First-principles data

r2SCAN run on L10 PtV, temp. 600 K (remark: metallic, and in good metals electrons carry most of the heat; by r2SCAN, their part is 56 W/(m K) at 300 K; the lattice part leaves out scattering by electrons, so may be too high) finished: a-axis κph within one 100 nm crystallite = 9.2 W/(m·K), κL ∥ b (within one 100 nm grain) = 9.2 W/(m·K), single-grain lattice thermal conductivity κl (c axis, 100 nm grain) = 2.6 W/(m·K)
r²SCAN+U+rVV10 run on cesium manganese trichloride [#166], temp. 300 K finished: a-axis κph within one 100 nm crystallite = 0.63 W/(m·K), κL ∥ b (within one 100 nm grain) = 0.63 W/(m·K), single-grain lattice thermal conductivity κl (c axis, 100 nm grain) = 0.87 W/(m·K)
r2SCAN run on MoLaN3 [#161], temp. 300 K finished: a-axis κph within one 100 nm crystallite = 4.2 W/(m·K), κL ∥ b (within one 100 nm grain) = 4.2 W/(m·K), single-grain lattice thermal conductivity κl (c axis, 100 nm grain) = 3.6 W/(m·K)
r²SCAN+rVV10 run on BiAgSrSe3 [#11], temp. 300 K finished: a-axis κph within one 100 nm crystallite = 0.54 W/(m·K), κL ∥ b (within one 100 nm grain) = 0.94 W/(m·K), single-grain lattice thermal conductivity κl (c axis, 100 nm grain) = 0.57 W/(m·K)
r2SCAN run on CuB4O7 [Cmcm], at 600 K finished: a-axis κph within one 100 nm crystallite = 8.1 W/(m·K), κL ∥ b (within one 100 nm grain) = 7.4 W/(m·K), single-grain lattice thermal conductivity κl (c axis, 100 nm grain) = 12 W/(m·K)
r2SCAN run on Ta2Nd2O7Cl2 [#12], temp. 600 K finished: a-axis κph within one 100 nm crystallite = 1.9 W/(m·K), κL ∥ b (within one 100 nm grain) = 4.8 W/(m·K), single-grain lattice thermal conductivity κl (c axis, 100 nm grain) = 1.9 W/(m·K)
r2SCAN run on Bi2SrLi4 [#166], temp. 300 K finished: a-axis κph within one 100 nm crystallite = 2.0 W/(m·K), κL ∥ b (within one 100 nm grain) = 2.0 W/(m·K), single-grain lattice thermal conductivity κl (c axis, 100 nm grain) = 1.0 W/(m·K)
r²SCAN+rVV10 run on Ca3Ba3As4P2 [#189], temp. 300 K finished: a-axis κph within one 100 nm crystallite = 1.1 W/(m·K), κL ∥ b (within one 100 nm grain) = 1.1 W/(m·K), single-grain lattice thermal conductivity κl (c axis, 100 nm grain) = 1.0 W/(m·K)
r2SCAN run on CoLi2GeS4 [#7], temp. 600 K finished: a-axis κph within one 100 nm crystallite = 3.2 W/(m·K), κL ∥ b (within one 100 nm grain) = 2.7 W/(m·K), single-grain lattice thermal conductivity κl (c axis, 100 nm grain) = 2.9 W/(m·K)
r2SCAN run on GaHo3O6 [#36], temp. 600 K finished: a-axis κph within one 100 nm crystallite = 2.2 W/(m·K), κL ∥ b (within one 100 nm grain) = 2.0 W/(m·K), single-grain lattice thermal conductivity κl (c axis, 100 nm grain) = 2.8 W/(m·K)
r²SCAN+rVV10 run on KErS2 [R-3m], at 600 K finished: a-axis κph within one 100 nm crystallite = 2.5 W/(m·K), κL ∥ b (within one 100 nm grain) = 2.5 W/(m·K), single-grain lattice thermal conductivity κl (c axis, 100 nm grain) = 1.0 W/(m·K)
r²SCAN+rVV10 run on Ga4GeSb2Te [#121], temp. 300 K finished: a-axis κph within one 100 nm crystallite = 6.3 W/(m·K), κL ∥ b (within one 100 nm grain) = 6.3 W/(m·K), single-grain lattice thermal conductivity κl (c axis, 100 nm grain) = 5.2 W/(m·K)